DFT results

SevenNet-0 (machine-learned potential) run on InCuSTe (R3m), Ni replacing Cu, 1 out of 7 finished: substitution energy = 0.0 eV
PBE run on Zr3HfCN3 (R3m), neutral N vacancy (site 1 of 3), 32-atom host supercell finished: N(E) within ~0.4 eV of E_F = 0.269 states/eV per atom
PBE run on Pt3IrSi4 (Pm) finished: unit-cell edge length a = 5.542 Å, lattice parameter b = 3.619 Å, c lattice constant = 6.021 Å
MACE-MPA-0 (machine-learned potential) run on CsKY2Cd2N4 (I-42m) finished: average volume per atom = 25 Å³/atom
PBEsol run on trigonal Te (P3221), neutral Te vacancy, 27-atom cell finished: calculated HOMO-LUMO energy gap ΔE_HL = 0.000 eV
PBE run on In (R-3m), (10-11) surface, 14.4 Å film finished: surface energy per unit area = 0.3 J m-2; vs experiment: In (I4/mmm): mean surface energy = 0.63 J/m² (generally measured just below melting point)
r²SCAN+SOC run on InAg3 (11-20) (P-6m2), thickness t = 7.7 Å finished: calculated band gap = 0.0 eV
PET-OMAD-S (machine-learned potential) run on ordered HgTe0.25Se0.75 (P-43m) finished: incompressibility = 47 GPa
TPSS run on cubic MgRbH3, Ba replacing Rb, 1 out of 8 (remark: doubtful) finished: M_tot per cell = 0.167 Bohr magnetons, largest local magnetic moment (spin contribution) = 0.005 Bohr magnetons
AM05 run on orthorhombic PtSi (010), thickness t = 5.5 Å finished: vacuum work function = 4.8 eV; vs experiment: PtSi (Pnma): work function = 4.97 eV
LDA run on AgCl, (001)-oriented film, thickness ~11 Å, Na replacing the outermost Ag atoms finished: conduction band minimum below the vacuum level = 3.4 eV
PBE run on GeSiSO3 (P1) finished: average volume per atom = 18 Å³/atom
HSE06@PBE run on zinc-blende CdS (F-43m), (110) surface, 8.4 Å film finished: conduction band minimum below the vacuum level = 4.1 eV; vs experiment: CdS (P63mc): electron affinity = 4.5 eV (n-type)
PBE+D3(BJ) run on WTaS2Se2 (P3m1), neutral S vacancy (next to 3 W), 24-atom host supercell finished: N(E) within ~0.4 eV of E_F = 0.409 states/eV per atom
PBE run on MnVB (Fmmm) finished: net magnetization = 0.1 μB per atom
LDA run on CsRbSnCl6 (F-43m), neutral Rb vacancy, 36-atom cell (remark: doubtful) finished: M_tot per cell = 0.003 Bohr magnetons, largest local magnetic moment (spin contribution) = 0.000 Bohr magnetons